Computed values

DFT-r2SCAN run on amorphous InGaZnO4, Ga atom (bonded to 4 O; 3.77 Å from the defect) at interstitial H (charge -1; as H on metal; nearest metals Zn at 1.6 Å, In at 2.0 Å, Zn at 2.5 Å, Zn at 2.5 Å and Ga at 3.0 Å) (remark: such values missed their lab check; a learned potential made the glass; usually not the lowest form at this charge) finished: ⁷¹Ga NMR quadrupolar coupling parameter C_Q = 19.3 MHz, quadrupole asymmetry parameter η = 0.82
DFT-r2SCAN run on amorphous 4:2:3 indium-gallium-zinc oxide, Ga atom (bonded to 4 O at 1.84 to 1.90 Å), sample 3, generated by quenching, no defect introduced (remark: such values missed their lab check; a learned potential made the glass) finished: ⁷¹Ga NMR quadrupolar coupling parameter C_Q = -21.2 MHz, quadrupole asymmetry parameter η = 0.14
DFT-r2SCAN run on amorphous 2:1:1 indium-gallium-zinc oxide, Ga atom (bonded to 4 O at 1.82 to 1.91 Å) (the higher in coupling of 2 such), sample 1, generated by quenching, no defect introduced (remark: such values missed their lab check; a learned potential made the glass) finished: ⁷¹Ga NMR quadrupolar coupling parameter C_Q = 20.6 MHz, quadrupole asymmetry parameter η = 0.44
DFT-r2SCAN run on amorphous 1:3:6 indium-gallium-zinc oxide, Ga atom (with a share of the trapped electrons; neighbours O at 1.83, 1.83 and 1.93 Å; nearest metal Zn at 2.64 Å; 1.58 Å from the defect) at an O vacancy (charge 0; the missing O was bonded to 1 Ga and 3 Zn; nearest metals Ga at 1.6 Å, Zn at 1.6 Å, Zn at 1.9 Å, Zn at 2.5 Å and Zn at 3.3 Å) (remark: such values missed their lab check; a learned potential made the glass) finished: ⁷¹Ga NMR quadrupolar coupling parameter C_Q = 16.4 MHz, quadrupole asymmetry parameter η = 0.73
DFT-r2SCAN run on amorphous Ga2O3, Ga atom (neighbours O at 1.76, 1.83, 1.86 and 1.90 Å; nearest metal Ga at 2.71 Å; 3.0 Å from the defect) at an O vacancy (charge +2; the missing O was bonded to 3 Ga; nearest metals Ga at 2.1 Å, Ga at 2.4 Å, Ga at 3.0 Å, Ga at 3.2 Å and Ga at 3.5 Å) (remark: such values missed their lab check; a learned potential made the glass; the structure isn't a minimum in HSE06; includes a lasting rearrangement of the glass) finished: ⁷¹Ga NMR quadrupolar coupling parameter C_Q = -24.8 MHz, quadrupole asymmetry parameter η = 0.28
LAK on r²SCAN geometries run on amorphous indium-gallium oxide (1:2 In:Ga), Ga atom (bonded to 4 O; to 5 O without the defect; 1.75 Å from the defect) at an O vacancy (charge 0; the missing O was bonded to 2 In and 2 Ga; nearest metals Ga at 1.8 Å, In at 1.8 Å, Ga at 2.2 Å, In at 2.8 Å and Ga at 3.5 Å) (remark: such values missed their lab check; a learned potential made the glass; includes a lasting rearrangement of the glass) finished: ⁷¹Ga NMR quadrupolar coupling parameter C_Q = -15.0 MHz
LAK on r²SCAN geometries run on amorphous 2:3:1 indium-gallium-zinc oxide, Ga atom (bonded to 4 O; 3.42 Å from the defect) at an O vacancy holding one H (charge -1; as H on metal; the missing O was bonded to 2 In, 1 Ga and 1 Zn; nearest metals In at 1.5 Å, In at 1.8 Å, In at 2.6 Å, In at 2.8 Å and Ga at 3.4 Å) (remark: such values missed their lab check; a learned potential made the glass; metals trap two of the electrons, and in HSE06 such forms are almost never as stable as charge +1; the sign means little, as η is near 1) finished: ⁷¹Ga NMR quadrupolar coupling parameter C_Q = -14.7 MHz
HSE06 on r²SCAN geometries run on amorphous 3:1:1 indium-gallium-zinc oxide, Ga atom (bonded to 4 O; 2.72 Å from the defect) at an O vacancy (charge +2; the missing O was bonded to 2 In, 1 Ga and 1 Zn; nearest metals Zn at 2.1 Å, In at 2.5 Å, In at 2.5 Å, Ga at 2.7 Å and In at 3.5 Å) (remark: such values missed their lab check; a learned potential made the glass; includes a lasting rearrangement of the glass) finished: ⁷¹Ga NMR quadrupolar coupling parameter C_Q = 22.9 MHz
DFT-r2SCAN run on amorphous 1:3:2 indium-gallium-zinc oxide, Ga atom (bonded to 4 O; 3.52 Å from the defect) at an O vacancy holding one H (charge -1; as H on metal; the missing O was bonded to 2 In and 1 Ga; nearest metals In at 1.4 Å, In at 1.8 Å, Ga at 2.3 Å, Zn at 3.4 Å and Zn at 3.4 Å) (remark: such values missed their lab check; a learned potential made the glass; metals trap two of the electrons, and in HSE06 such forms are almost never as stable as charge +1) finished: ⁷¹Ga NMR quadrupolar coupling parameter C_Q = 8.3 MHz, quadrupole asymmetry parameter η = 0.40
DFT-r2SCAN run on amorphous indium-gallium oxide (1:1 In:Ga), Ga atom (bonded to 6 O; 3.68 Å from the defect) at interstitial H (charge -1; as a hydroxyl; nearest metals In at 2.4 Å, In at 2.5 Å, Ga at 2.8 Å, In at 2.9 Å and In at 3.0 Å) (remark: such values missed their lab check; a learned potential made the glass; it may ionize in a larger cell; metals trap two of the electrons, and in HSE06 such forms are almost never as stable as charge +1; includes a lasting rearrangement of the glass) finished: ⁷¹Ga NMR quadrupolar coupling parameter C_Q = 12.6 MHz, quadrupole asymmetry parameter η = 0.73
DFT-r2SCAN run on amorphous 1:2:1 indium-gallium-zinc oxide, Ga atom (bonded to 4 O; 3.19 Å from the defect) at interstitial H (charge +1; as a hydroxyl; nearest metals Ga at 2.4 Å, Ga at 2.4 Å, Ga at 2.7 Å, Ga at 2.8 Å and Ga at 3.2 Å) (remark: such values missed their lab check; a learned potential made the glass; includes a lasting rearrangement of the glass) finished: ⁷¹Ga NMR quadrupolar coupling parameter C_Q = 12.9 MHz, quadrupole asymmetry parameter η = 0.32
HSE06 on r²SCAN geometries run on amorphous indium-gallium oxide (1:5 In:Ga), Ga atom (neighbours O at 1.86, 1.86, 1.96, 2.01 and 2.02 Å; nearest metal Ga at 2.81 Å; 2.97 Å from the defect) at interstitial H (charge +1; as a hydroxyl; nearest metals Ga at 2.4 Å, Ga at 2.5 Å, In at 2.7 Å, Ga at 2.8 Å and Ga at 3.0 Å) (remark: such values missed their lab check; a learned potential made the glass) finished: ⁷¹Ga NMR quadrupolar coupling parameter C_Q = -16.8 MHz, quadrupole asymmetry parameter η = 0.87